Si-doped GaAs (F-43m, 8.1×10²⁰ cm⁻³, 3.7% of As sites substituted), periodic charge-neutral doping, pristine r2SCAN lattice constants by r2SCAN meta-GGA => direction-averaged linear strain of the lattice at zero stress -0.041 %, linear lattice dilation per unit dopant density -0.50 Å^3
GaN:Se (P6₃mc) with [Se] = 6.1×10²⁰ cm⁻³ (1.39% of N sites), periodic charge-neutral doping, pristine r2SCAN lattice constants by r2SCAN meta-GGA (remark: not checked against measurements) => direction-averaged linear strain of the lattice at zero stress 0.433 %, strain along the c axis if the cell were allowed to relax 0.513 %, linear strain transverse to c on releasing the cell constraint 0.393 %, linear lattice dilation per unit dopant density 7.10 Å^3, theoretical ΔEg from dopant-induced strain only -0.091 eV
3C-SiC (F-43m) with Ge on 0.926% of the C sites (4.5×10²⁰ cm⁻³), periodic array of neutral dopants, at the undoped r2SCAN lattice by r2SCAN meta-GGA (remark: not checked against measurements) => direction-averaged linear strain of the lattice at zero stress 0.249 %, linear lattice dilation per unit dopant density 5.56 Å^3, theoretical ΔEg from dopant-induced strain only 0.005 eV
O-doped GaAs (F-43m, 6.9×10²⁰ cm⁻³, 3.12% of As sites substituted), periodic charge-neutral doping, pristine r2SCAN lattice constants by r2SCAN meta-GGA => direction-averaged linear strain of the lattice at zero stress -0.461 %, linear lattice dilation per unit dopant density -6.71 Å^3
Ga-substituted 3C-SiC (F-43m) at a doping level of 3.0×10²¹ atoms/cm³ (6.25% of Si lattice positions), periodic charge-neutral doping, pristine r2SCAN lattice constants by r2SCAN meta-GGA (remark: not checked against measurements) => direction-averaged linear strain of the lattice at zero stress 0.421 %, linear lattice dilation per unit dopant density 1.39 Å^3, theoretical ΔEg from dopant-induced strain only 0.008 eV
GaN:Ge (P6₃mc) with [Ge] = 9.2×10²⁰ cm⁻³ (2.08% of Ga sites), periodic charge-neutral doping, pristine r2SCAN lattice constants by r2SCAN meta-GGA (remark: not checked against measurements) => direction-averaged linear strain of the lattice at zero stress 0.131 %, strain along the c axis if the cell were allowed to relax 0.208 %, linear strain transverse to c on releasing the cell constraint 0.092 %, linear lattice dilation per unit dopant density 1.43 Å^3, theoretical ΔEg from dopant-induced strain only -0.030 eV
substitutionally doped 2H-WS₂ (P63/mmc, V on W, site fraction 12.5%, N_V = 2.3×10²¹ cm⁻³), regular array of neutral impurities in a bulk layered crystal clamped at its undoped r2SCAN+rVV10 lattice by r²SCAN+rVV10 (remark: not checked against measurements) => direction-averaged linear strain of the lattice at zero stress -0.366 %, strain along the c axis if the cell were allowed to relax -1.456 %, linear strain transverse to c on releasing the cell constraint 0.179 %, linear lattice dilation per unit dopant density -1.59 Å^3, theoretical ΔEg from dopant-induced strain only -0.078 eV
Ge-doped InGaZnO₄ (R3m, 6.25% of Zn sites, 7.7×10²⁰ cm⁻³), neutral impurities arranged periodically in a crystal with distinct Ga and Zn layers, at the pure host's r2SCAN lattice constants by r2SCAN meta-GGA (remark: not checked against measurements) => direction-averaged linear strain of the lattice at zero stress 0.217 %, strain along the c axis if the cell were allowed to relax 0.349 %, linear strain transverse to c on releasing the cell constraint 0.151 %, linear lattice dilation per unit dopant density 2.83 Å^3, theoretical ΔEg from dopant-induced strain only -0.028 eV
3C-SiC (F-43m) with Te on 6.25% of the Si sites (3.0×10²¹ cm⁻³), periodic array of neutral dopants, at the undoped r2SCAN lattice by r2SCAN meta-GGA (remark: not checked against measurements) => direction-averaged linear strain of the lattice at zero stress 0.868 %, linear lattice dilation per unit dopant density 2.87 Å^3, theoretical ΔEg from dopant-induced strain only 0.017 eV
Bi-doped InP (F-43m, 6.1×10²⁰ cm⁻³, 3.12% of P sites substituted), periodically arranged neutral dopants, cell fixed to the undoped r2SCAN+rVV10 one by r2SCAN meta-GGA (remark: not checked against measurements) => direction-averaged linear strain of the lattice at zero stress 0.414 %, linear lattice dilation per unit dopant density 6.76 Å^3, theoretical ΔEg from dopant-induced strain only -0.073 eV
Sn-doped SiGe (F-43m, 8.7×10²⁰ cm⁻³, 3.7% of Ge sites substituted), chemically ordered alloy, periodic neutral impurities, r2SCAN lattice of the undoped host by r2SCAN meta-GGA (remark: not checked against measurements) => direction-averaged linear strain of the lattice at zero stress 0.312 %, linear lattice dilation per unit dopant density 3.60 Å^3, theoretical ΔEg from dopant-induced strain only 0.014 eV
Ti-substituted SnO₂ (P42/mnm, 2.08% of the Sn sublattice, dopant concentration 5.7×10²⁰ cm⁻³), periodic charge-neutral doping, pristine r2SCAN lattice constants by r2SCAN meta-GGA (remark: not checked against measurements) => direction-averaged linear strain of the lattice at zero stress -0.093 %, strain along the c axis if the cell were allowed to relax -0.141 %, linear strain transverse to c on releasing the cell constraint -0.069 %, linear lattice dilation per unit dopant density -1.62 Å^3, theoretical ΔEg from dopant-induced strain only 0.034 eV
Ge:Sb (Fd-3m, 3.12 at.% substitutional, N_Sb = 1.4×10²¹ cm⁻³), periodic charge-neutral doping, pristine r2SCAN lattice constants by r2SCAN meta-GGA (remark: rough, as the carriers share unlike valleys) => direction-averaged linear strain of the lattice at zero stress 0.738 %, linear lattice dilation per unit dopant density 5.40 Å^3
bismuth-doped SnO₂ (space group P42/mnm) with 6.25% of the tin substituted (1.7×10²¹ dopant atoms/cm³), periodic charge-neutral doping, pristine r2SCAN lattice constants by r2SCAN meta-GGA (remark: not checked against measurements) => direction-averaged linear strain of the lattice at zero stress 0.541 %, strain along the c axis if the cell were allowed to relax 0.623 %, linear strain transverse to c on releasing the cell constraint 0.500 %, linear lattice dilation per unit dopant density 3.14 Å^3, theoretical ΔEg from dopant-induced strain only -0.192 eV
Be-doped InAs (F-43m, 5.6×10²⁰ cm⁻³, 3.12% of In sites substituted), periodically arranged neutral dopants, cell fixed to the undoped r2SCAN+rVV10 one by r2SCAN meta-GGA (remark: not checked against measurements) => direction-averaged linear strain of the lattice at zero stress -0.496 %, linear lattice dilation per unit dopant density -8.93 Å^3, theoretical ΔEg from dopant-induced strain only 0.082 eV
Si₃Ge:In (P-4m2, 12.5% of Ge sites, [In] = 1.5×10²¹ cm⁻³), chemically ordered alloy, periodic neutral impurities, r2SCAN lattice of the undoped host by r2SCAN meta-GGA (remark: not checked against measurements) => direction-averaged linear strain of the lattice at zero stress 0.490 %, strain along the c axis if the cell were allowed to relax 0.613 %, linear strain transverse to c on releasing the cell constraint 0.429 %, linear lattice dilation per unit dopant density 3.25 Å^3, theoretical ΔEg from dopant-induced strain only 0.023 eV
Ge:Te (Fd-3m, 3.12 at.% substitutional, N_Te = 1.4×10²¹ cm⁻³), periodic charge-neutral doping, pristine r2SCAN lattice constants by r2SCAN meta-GGA (remark: rough, as the carriers share unlike valleys) => direction-averaged linear strain of the lattice at zero stress 0.950 %, linear lattice dilation per unit dopant density 6.95 Å^3
c-Si (Fd-3m) at a substitutional C doping level of 2.3×10²⁰ cm⁻³ (atomic fraction 0.463%), periodic charge-neutral doping, pristine r2SCAN lattice constants by r2SCAN meta-GGA => direction-averaged linear strain of the lattice at zero stress -0.190 %, linear lattice dilation per unit dopant density -8.29 Å^3
c-Si (Fd-3m) at a substitutional As doping level of 7.7×10²⁰ cm⁻³ (atomic fraction 1.56%), periodic charge-neutral doping, pristine r2SCAN lattice constants by r2SCAN meta-GGA => direction-averaged linear strain of the lattice at zero stress -0.001 %, linear lattice dilation per unit dopant density -0.02 Å^3
2H-stacked MoSe₂ (P63/mmc) in which niobium substitutes for 2% of the molybdenum atoms (impurity density 3.2×10²⁰ cm⁻³), regular array of neutral impurities in a bulk layered crystal clamped at its undoped r2SCAN+rVV10 lattice by r²SCAN+rVV10 (remark: not checked against measurements) => direction-averaged linear strain of the lattice at zero stress -0.023 %, strain along the c axis if the cell were allowed to relax -0.405 %, linear strain transverse to c on releasing the cell constraint 0.168 %, linear lattice dilation per unit dopant density -0.71 Å^3, theoretical ΔEg from dopant-induced strain only -0.023 eV
P63mc ZnO containing 1.2×10²¹ cm⁻³ of Cd_Zn substitutional defects (2.78% of Zn sites), periodic charge-neutral doping, pristine r2SCAN lattice constants by r2SCAN meta-GGA (remark: not checked against measurements) => direction-averaged linear strain of the lattice at zero stress 0.292 %, strain along the c axis if the cell were allowed to relax 0.259 %, linear strain transverse to c on releasing the cell constraint 0.309 %, linear lattice dilation per unit dopant density 2.48 Å^3, theoretical ΔEg from dopant-induced strain only -0.012 eV
P63mc ZnO containing 2.6×10²¹ cm⁻³ of Y_Zn substitutional defects (6.25% of Zn sites), periodic charge-neutral doping, pristine r2SCAN lattice constants by r2SCAN meta-GGA (remark: not checked against measurements) => direction-averaged linear strain of the lattice at zero stress 1.192 %, strain along the c axis if the cell were allowed to relax 0.671 %, linear strain transverse to c on releasing the cell constraint 1.453 %, linear lattice dilation per unit dopant density 4.51 Å^3, theoretical ΔEg from dopant-induced strain only -0.044 eV
monoclinic β polymorph of Ga₂O₃ (C2/m) with Ga-site Ti doping (site fraction 4.17%, dopant density 1.6×10²¹/cm³), periodic array of neutral dopants, site beside 6 O, at the undoped r2SCAN lattice, site symmetry m by r2SCAN meta-GGA (remark: not checked against measurements) => direction-averaged linear strain of the lattice at zero stress 0.211 %, lattice strain along a if the cell were freed 0.122 %, lattice strain along b if the cell were freed 0.341 %, lattice strain normal to a and b if the cell were freed 0.170 %, linear lattice dilation per unit dopant density 1.33 Å^3, theoretical ΔEg from dopant-induced strain only -0.050 eV
Si3Ge (P-4m2) with P on 3.12% of the Ge sites (3.8×10²⁰ cm⁻³), ordered alloy, periodic array of neutral dopants, at the undoped r2SCAN lattice by r2SCAN meta-GGA (remark: not checked against measurements; rough, as the carriers share unlike valleys) => direction-averaged linear strain of the lattice at zero stress -0.098 %, strain along the c axis if the cell were allowed to relax -0.014 %, linear strain transverse to c on releasing the cell constraint -0.140 %, linear lattice dilation per unit dopant density -2.60 Å^3, theoretical ΔEg from dopant-induced strain only -0.013 eV
ZnO (P63mc) with Ga on 2.08% of the Zn sites (8.8×10²⁰ cm⁻³), periodic array of neutral dopants, at the undoped r2SCAN lattice by r2SCAN meta-GGA (remark: not checked against measurements) => direction-averaged linear strain of the lattice at zero stress 0.079 %, strain along the c axis if the cell were allowed to relax 0.166 %, linear strain transverse to c on releasing the cell constraint 0.035 %, linear lattice dilation per unit dopant density 0.89 Å^3, theoretical ΔEg from dopant-induced strain only -0.005 eV
monoclinic β polymorph of Ga₂O₃ (C2/m) with Ga-site Si doping (site fraction 8.33%, dopant density 3.2×10²¹/cm³), periodic array of neutral dopants, site beside 4 O, at the undoped r2SCAN lattice by r2SCAN meta-GGA (remark: not checked against measurements) => direction-averaged linear strain of the lattice at zero stress 0.244 %, lattice strain along a if the cell were freed 0.802 %, lattice strain along b if the cell were freed -0.081 %, lattice strain normal to a and b if the cell were freed 0.012 %, linear lattice dilation per unit dopant density 0.77 Å^3, theoretical ΔEg from dopant-induced strain only -0.058 eV
Ge (Fd-3m) with Te on 1.85% of the Ge sites (8.1×10²⁰ cm⁻³), periodic array of neutral dopants, at the undoped r2SCAN lattice by r2SCAN meta-GGA (remark: rough, as the carriers share unlike valleys) => direction-averaged linear strain of the lattice at zero stress 0.589 %, linear lattice dilation per unit dopant density 7.27 Å^3
P63mc GaN containing 1.2×10²¹ cm⁻³ of Ge_Ga substitutional defects (2.78% of Ga sites), periodic charge-neutral doping, pristine r2SCAN lattice constants by r2SCAN meta-GGA (remark: not checked against measurements) => direction-averaged linear strain of the lattice at zero stress 0.171 %, strain along the c axis if the cell were allowed to relax 0.253 %, linear strain transverse to c on releasing the cell constraint 0.129 %, linear lattice dilation per unit dopant density 1.40 Å^3, theoretical ΔEg from dopant-induced strain only -0.038 eV
3C-SiC (space group F-43m) with 0.926% of the Si atoms replaced by N (4.5×10²⁰ cm⁻³), ordered doping, neutral 3m-symmetry centers, lattice parameters constrained to those of the undoped r2SCAN crystal by r2SCAN meta-GGA (remark: not checked against measurements) => direction-averaged linear strain of the lattice at zero stress -0.081 %, linear lattice dilation per unit dopant density -1.80 Å^3, theoretical ΔEg from dopant-induced strain only -0.002 eV
P-4m2 Si₃Ge with 3.8×10²⁰ B atoms/cm³ occupying 3.12% of the Ge positions, chemically ordered alloy, periodic neutral impurities, r2SCAN lattice of the undoped host by r2SCAN meta-GGA (remark: not checked against measurements) => direction-averaged linear strain of the lattice at zero stress -0.262 %, strain along the c axis if the cell were allowed to relax -0.251 %, linear strain transverse to c on releasing the cell constraint -0.267 %, linear lattice dilation per unit dopant density -6.94 Å^3, theoretical ΔEg from dopant-induced strain only -0.018 eV
substitutionally doped 2H-MoS₂ (P63/mmc, N on S, site fraction 6.25%, N_N = 2.3×10²¹ cm⁻³), regular array of neutral impurities in a bulk layered crystal clamped at its undoped r2SCAN+rVV10 lattice by r²SCAN+rVV10 (remark: not checked against measurements) => direction-averaged linear strain of the lattice at zero stress -0.413 %, strain along the c axis if the cell were allowed to relax -0.371 %, linear strain transverse to c on releasing the cell constraint -0.433 %, linear lattice dilation per unit dopant density -1.79 Å^3, theoretical ΔEg from dopant-induced strain only -0.012 eV
monoclinic β polymorph of Ga₂O₃ (C2/m) with O-site S doping (site fraction 5.56%, dopant density 3.2×10²¹/cm³), periodic array of neutral dopants, site beside 3 Ga (1 of them tetrahedral), at the undoped r2SCAN lattice by r2SCAN meta-GGA (remark: not checked against measurements) => direction-averaged linear strain of the lattice at zero stress 1.208 %, lattice strain along a if the cell were freed 0.371 %, lattice strain along b if the cell were freed 1.243 %, lattice strain normal to a and b if the cell were freed 2.009 %, linear lattice dilation per unit dopant density 3.81 Å^3, theoretical ΔEg from dopant-induced strain only -0.291 eV